Compound; Symmetry; Theory; Remark; ΔH_mix relative to Ge₃N₄ (Fd3̄m) and Sn₃N₄ (Fd3̄m) [meV per atom]
ordered Sn₂.₅Ge₀.₅N₄; R3̄m; HSE06; doubtful: it includes the strain energy of another functional's geometry; 39.21